According to optB88-vdW//rev-vdW-DF2, TiCp2 adsorbed on Si/Ti-terminated C54-TiSi2(131) (axes a < b < c) (remark: the same calculation in rev-vdW-DF2 missed its lab check; an adsorbate's ring lies on the surface, and has nearly left its metal) has a formation energy referenced to solid Ti and gas-phase CH4 and H2 of 7.36 eV.
At the harmonic transition-state theory on r2SCAN+rVV10//rev-vdW-DF2 level, the surface reaction COOH_ads → CO2_ads + H_ads on RuAl(110), Al/Ru termination (remark: the same calculation in rev-vdW-DF2 missed its lab check on barriers; the slab's lower magnetic state isn't used) shows a log10 of the forward rate constant in s⁻¹ at 200 °C of 4.3, a log10 of the forward rate constant in s⁻¹ at 300 °C of 5.9, a log10 of the forward rate constant in s⁻¹ at 400 °C of 7.0 and a log10 of the backward rate constant in site⁻¹ s⁻¹ at 300 °C and unit coverages of 1.2.
At the HSE06 at r2SCAN's lattice level, Si at the Ge position next to H at an interstitial site in rutile germanium dioxide (charge +1, Cs symmetry, local vibrational mode: the highest of 4, mainly a stretch of O-H) (remark: rough, as the stretch pulls hard on its neighbours) shows a wave number within the harmonic approximation of 3422 cm-1.
At the r2SCAN+rVV10 level, the reaction O-H* + BCl3 → O-BCl2* + HCl (first ligand exchange) on hydroxylated m-HfO2(001) with 7.6 bridging OH per nm² (calculated in a cell of 1.06 square nanometers) shows a final-state B–O bond length (new bond) of 1.47 Å.
According to RPBE, Al diffusion along the coincidence interface of Cu(111) with Al-terminated α-Al2O3(0001) (13:4 coincidence cell, rotation angle 13.9°, Al2O3 strained by -4.2% and -4.2%) (remark: the same calculation in r2SCAN missed its lab check; an idealized interface; the cell's two interfaces act on each other across the thin layer) has an Al interstitial(cy) migration barrier along [-101] of 1.37 eV and an Al interstitial(cy) migration barrier along [1-21] of 1.37 eV.
At the HISS level, B on Si's site with added H near the interface of pseudomorphic Si0.75Ge0.25 on Si(001) (at a depth of 0.7 Å in the Si0.75Ge0.25 from interface 1) (remark: one site in one model; a metastable level in HSE06; the passivant doesn't stay bonded at the defect; the same calculation in HSE06 missed its lab check) shows a thermodynamic charge-state transition energy (-1/-2) from the valence band top of Si0.75Ge0.25 of 0.69 eV.
According to ωB97M-V/SMD//B3LYP-D4, Zr–O bond cleavage in Zr(OH)F2-OZr(OH)3 (a cluster model of ZrO2) by HF in aqueous solution (3 additional explicit waters, etchant concentration 1 mol/L, via initial coordination of the entering group to the metal) (remark: this method missed its lab check; includes the metal's uptake of water; the metal may hold too few waters; forms with a further bridge, which can be much lower, were left out) has a Gibbs free energy change from the separated reactants to the product complex at 25 °C of -103.8 kJ/mol.
At the r2SCAN+rVV10 level, the band of the bend of CH bonded to two C and two Mo (mixed with the C-C stretch of C bonded to three C and Mo; one mode per cell) at the reacting site after the step Pt(MeCp)Me3 → Pt(MeCp)Me2* + Me* on bare Mo(110) (1.1 nm² cell) (remark: not checked against measurements; other bonds also changed, which the equation doesn't show; the product may have lower forms) shows an IR intensity per cell with the field normal to the surface of 0.2 km/mol.
At the r2SCAN+rVV10 level, one triplet O2 molecule in GeSe2 in the amorphous state (transition-state structure in one cell's limiting constriction, whose centre lies 2.46 Å from the nearest atom of the undistorted network, shortest contact 2.88 Å from guest O to host Se) (remark: a learned potential made the glass; the search can miss sites where the gas takes an electron or reacts; the top is approximate, as no saddle converged) shows a highest harmonic frequency of the guest (host atoms fixed) of 1530 cm-1, a 2nd highest guest harmonic frequency in the frozen-host approximation of 160 cm-1, an ω_harm of the guest (3rd highest mode, fixed host) of 140 cm-1, a 4th highest harmonic frequency of the guest (host atoms fixed) of 140 cm-1 and a 5th highest harmonic frequency of the guest (host atoms fixed) of 120 cm-1.
At the RPBE on r2SCAN geometries level, Ta diffusing interstitially in ditungsten carbide (W2C) in P-31m, No. 162 (remark: not checked against measurements) shows a migration energy along [001] of 1.80 eV, a migration barrier in all three dimensions of 1.85 eV, a highest saddle-point energy along the Ta diffusion path relative to bulk Ta of 7.12 eV, a relative energy of the true interstitial configuration, referenced to the most stable configuration with the atom on a host site of 0.78 eV and a diffusion barrier between interstitial sites, excluding paths that rest on a host atom's site of 1.07 eV.
At the RPBE on r2SCAN geometries level, one impact of a neutral 25 eV C atom on clean (100) surface of silicon with buckled dimers in a p(2×2) arrangement (incident perpendicular to a 0 K slab, targeted 0.1 Å from the uppermost Si atom, undeflected path passing 0.10 Å from a top Si atom and 1.82 Å from one 1.4 Å below the top, at the instant of peak force on the projectile) (remark: not checked against measurements; one trajectory, not a mean) shows a PE vs. resting slab + distant projectile of 17.54 eV.
At the r2SCAN ΔSCF on r2SCAN+rVV10 geometries level, a surface O atom (bonded to O and 3 La; 2.3 Å below the adsorbate-free surface's top heavy atom; one of 2 alike) beside reacted H2O2 (split into 2 × OH (on La)) on pristine hexagonal La2O3(0001) (coverage 0.83 × 10¹⁴ cm⁻²) (remark: its lab check passed, but had no case like this; other products may be lower; a little less sure, as it converged slowly) shows an O 1s BE (vs. E_vac of the adsorbate-free surface, one-point calibration to experiment) of 536.09 eV.
According to harmonic transition-state theory on RPBE//rev-vdW-DF2, the reaction Rh(EtCp)(cod)* + O* → Rh(cyclo[C(CHCH3)CHCHCHCH])(cod)* + OH* on Rh(211) (cod: 1,5-cyclooctadiene) (remark: an adsorbate's ring lies on the surface, and has nearly left its metal; the barrier may be far too high, as the path may not begin at the reactant's lowest pose) has a log10 of the site-normalized forward rate constant in s⁻¹ at unit coverages, 200 °C of -5.0, a log10 of the site-normalized forward rate constant in s⁻¹ at unit coverages, 300 °C of -2.1 and a log10 of the site-normalized forward rate constant in s⁻¹ at unit coverages, 400 °C of 0.1.
At the LC-ωPBE-D3(BJ)/SMD//B3LYP-D4 level, the aqueous cleavage of the Si-O bond of SiF3-OAl(OH)3⁻ (a cluster model of a silicate of Al) by HF with H3O⁺ (associative mechanism, 3 additional explicit waters, preformed etchant complex at 1 mol/L) (remark: this method missed its lab check; includes the metal's uptake of water; the metal may hold too few waters; forms with a further bridge, which can be much lower, were left out) shows a ΔG of the reactant complex vs. separated reactants (25 °C) of -39.0 kJ/mol, a free energy of the Si–F bond-forming transition state TS1 relative to the isolated reactants at 25 °C of -21.2 kJ/mol, a ΔG for forming the first intermediate, an adduct, from the separate reactants at 25 °C of -47.8 kJ/mol, a Gibbs free energy of the second transition state (H transfer) relative to the separated reactants at 25 °C of -25.2 kJ/mol, a relative Gibbs energy of the adduct INT2 (25 °C, separated reactants as zero) of -31.5 kJ/mol and a free energy of the Si–O bond-forming transition state TS3 relative to the isolated reactants at 25 °C of -15.9 kJ/mol.
According to rev-vdW-DF2, the CH2CHCHCH2 + O → CH2CHCHCH + OH reaction with all species adsorbed on Ir(100) (remark: this method missed its lab check) has a reaction barrier referenced to the separately adsorbed reactants of 0.95 eV.
At the HSE06 on r2SCAN geometries level, Rh interstitial in a-SrTiO3 (q = 0, ensemble mean over amorphous models, lowest-energy site in each) (remark: not checked against measurements; a learned potential made the glass) shows an insertion energy relative to an isolated Rh atom of -2.11 eV.
At the r2SCAN+rVV10 level, tetragonal (P42/nmc) HfO2 co-doped with 3.12 at.% Mg and 3.12 at.% Mo (cation basis) (0 GPa, Hf30MgMoO64 quasirandom supercell, single configuration) shows a V/N_cation of 33.01 Å^3.
According to ωB97M-V/C-PCM//B3LYP-D4, cleavage of SiF3-SiH2PH2 at its Si-Si bond by HF2⁻ in water, as a cluster model for phosphorus-doped silicon (1 M etchant, 3 more waters treated explicitly, associative channel) (remark: this method missed its lab check; no saddle was found, so a constrained structure stands in for it) has a free energy of the Si–F bond-forming transition state TS1 relative to the isolated reactants at 25 °C of 34.4 kJ/mol.
According to RPBE//rev-vdW-DF2, the reaction 3 Al(CH3CH(CH2)CH3)3(g) + 2 Ni(PF3)4(g) → Ni2Al3(s) + 9/2 CH3CH(CH3)CH3(g) + 9/2 CH3C(CH2)CH3(g) + 8 PF3(g) (remark: this method missed its lab check, putting depositions too far uphill) has a ΔE_rxn (electronic) of -1.83 eV, a Gibbs free energy of reaction at 200 °C and 1 bar partial pressure of each gas of -11.40 eV, a Gibbs free energy of reaction at 300 °C and 1 bar partial pressure of each gas of -13.23 eV and a Gibbs free energy of reaction at 400 °C and 1 bar partial pressure of each gas of -15.03 eV.
According to r2SCAN+rVV10//rev-vdW-DF2, the reaction P(CH3)3* → P(CH3)2* + CH3* on Al/Cu-terminated η2-CuAl(001) (axes b < c < a) (remark: not checked against measurements) has a ΔEr (each adsorbed species calculated separately) of -0.48 eV.
According to r2SCAN, an In atom (bonded to 6 O; 3.75 Å from the defect) at an O vacancy with one H 2.3 Å away (charge -1; as H on metal; the missing O was bonded to 1 In and 2 Zn; the metals nearest to the vacant site are Zn at 1.5 Å, Zn at 1.6 Å, In at 1.8 Å, In at 3.0 Å and In at 3.7 Å) in amorphous In-Zn oxide (In:Zn = 5:1) (remark: not checked against measurements; a learned potential made the glass; it may ionize in a larger cell; metals trap two of the electrons, and in HSE06 such forms are almost never as stable as charge +1; without the cell's charged background, about 0.2 eV higher per unit of positive charge; with the core hole its sign may differ) has an initial-state contribution to the In 1s binding energy shift from the average over In atoms in the defect-free film of -0.33 eV and an initial-state chemical shift of the In 1s XPS binding energy from the same atom's defect-free value of 0.04 eV.
According to r2SCAN+rVV10, a free-standing (11-20) film of 6 cation layers cut from α (corundum, R-3c) Al2O3 (indexed on a 4.8 × 4.8 × 13.0 Å cell, with 1 × (O replaced by 2 Cl) on each face per 36 Å² cell) (remark: not checked against measurements) has an interlayer relaxation between cation layers 1 and 2 relative to the bulk (numbered from the surface, averaged over both faces) of 5.2 %, an interlayer relaxation between cation layers 2 and 3 relative to the bulk (numbered from the surface, averaged over both faces) of 0.2 % and an interlayer relaxation between cation layers 3 and 4 relative to the bulk (numbered from the surface, averaged over both faces) of 0.0 %.
According to LAK on r2SCAN geometries, AlAs (space group F-43m) doped with S to 1.4×10²¹ cm⁻³ (6.25% substitution of As) (periodically repeated neutral dopants, lattice constants fixed at the undoped r2SCAN values, no SOC) (remark: the same calculation in HSE06 missed its lab check) has a calculated band gap change of the undoped host at the same electron concentration in a jellium background of -0.010 eV, a m*e,opt of the undoped host at matched carrier density with jellium compensation of 0.461 m0 and an unscreened plasma energy ħω_p of the undoped host at the same electron density in jellium of 2.02 eV.
According to LAK + Landauer transport, the H-doped Σ5 (001) twist grain boundary of fcc Cu (interstitial site, solute coverage 3.13 atoms/nm²) (remark: the same calculation in r2SCAN missed its lab check on pure metals' clean boundaries; may not be converged) has a RA_doped − RA_clean of 0.089 fΩ m².
At the PBEsol ΔSCF on r2SCAN+rVV10 geometries level, a surface O atom (bonded to H and 2 Zr; donating an H bond to O; level with the adsorbate-free surface's top heavy atom) beside reacted tBuOH (split into C4H9O (on Zr) and H (on O)) on clean (-111)-oriented monoclinic ZrO2 surface (coverage 0.75 × 10¹⁴ cm⁻²) (remark: its lab check passed, but had no case like this; other products may be lower) shows an O 1s BE (vs. E_vac of the adsorbate-free surface, one-point calibration to experiment) of 536.41 eV and an oxygen 1s core-electron binding energy shift (ΔCEBE) from the same level in the substrate of 1.07 eV.
According to HSE06-D3(BJ)//r2SCAN+rVV10, the reaction H2O(g) → OH* + H* (dissociative adsorption; OH goes to the In atom and H to the N atom) at two top atoms that face each other across a trough (bare In and bare N) on clean InN(10-10) (1.61 nm² cell) (remark: not checked against measurements) has a reactant adsorption energy (negative if bound) of -0.82 eV and a product energy referenced to the separated reactants of -2.04 eV.
At the r2SCAN with semicore states level, an O atom (bonded to 1 In and 2 Ga at 1.81 to 2.17 Å) in amorphous In-Ga-Zn oxide (In:Ga:Zn = 3:1:1) (defect-free, quenched sample 7) (remark: such values missed their lab check; a learned potential made the glass) shows a ¹⁷O QCC (C_Q) of 4.82 MHz.
According to r2SCAN, the (100) facet of TaIr3 in Pm-3m, No. 221 (L1_2 structure, 15.6 Å slab relaxed in a 1×1 surface cell, cleaved between planes 1.95 Å apart, Ir+Ta terminated on one side and Ir on the other, Ir-terminated side, Ta atom 1.76 Å below the topmost atom) has an atomic displacement along the outward surface normal from the bulk-truncated position of 0.07 Å, an in-plane displacement from the bulk position of 0.00 Å, a partial charge from Bader analysis of 1.79 e and a shortest tantalum-iridium distance of 2.625 Å.
According to PBEsol, O at an interstitial site next to a vacant Al site in CaAl4 in I4/mmm, No. 139 (one Al removed from the 4d site) (remark: not checked against measurements) has an E_f − E_f,min for O sites, Al-rich limit bounded by zero native defect formation energy of 0.25 eV, an E_f − E_f,min for O sites, Ca-rich limit bounded by zero native defect formation energy of 0.00 eV and a defect formation energy relative to the lowest-energy O site, with chemical potentials halfway between their extremes of 0.00 eV.
At the r2SCAN level, an O atom (bonded to 2 In, 1 Ga and 1 Zn; 3.56 Å from the defect) at an O vacancy (charge 0; the missing O was bonded to 1 In and 2 Zn; nearest metals Zn at 1.2 Å, In at 1.8 Å, Zn at 2.5 Å, Zn at 3.3 Å and Zn at 3.3 Å) in amorphous InGaZnO_x (In/Ga/Zn molar ratio 2/1/3) (remark: not checked against measurements; a learned potential made the glass; with the core hole its sign may differ) shows an initial-state contribution to the O 1s binding energy shift from the average over O atoms in the defect-free film of 0.28 eV and an initial-state chemical shift of the O 1s XPS binding energy from the same atom's defect-free value of -0.20 eV.
At the r2SCAN + T-matrix and Boltzmann transport level, As at an interstitial site in cubic boron phosphide (charge state +1, free-carrier scattering neglected, defect concentration 1 × 10²⁰ cm⁻³, T = 300 K, RTA) (remark: this method missed its lab check on dopants that give free carriers) shows a frequency below which phonons carry 50% of the heat of 5.3 THz and a phonon mean free path (MFP) at which cumulative κ reaches 50% of the total of 72 nm.
According to r2SCAN on HSE06 geometries, La at the Zr position in zirconium silicate (ZrSiO4) in I41/amd, No. 141 (net charge +1, spin quantum number 1, approx. C1 local symmetry) (remark: the defect's images may have set the spin's place) has a net unpaired spin on all lanthanum atoms combined of 0.01 electrons, a net unpaired spin on all oxygen atoms combined of 2.06 electrons, a net unpaired spin on all silicon atoms combined of -0.03 electrons and a net unpaired spin on all zirconium atoms combined of -0.05 electrons.